According to DFT-r2SCAN, cleavage through a sheet of Mo on Cu sites in the (111) plane of Cu (Fm-3m) (4.52 Mo per nm² or 1 per 4 primitive cells of the plane, neutral cell, cut between atomic planes 2.06 Å apart) (remark: not checked against measurements) has a change in the rigid work of separation per Mo atom (from the pure crystal's) of 0.08 eV, a peak traction (in rigid separation) of 22.8 GPa and a relative change in the peak traction (from the pure crystal's) of 2.4 %.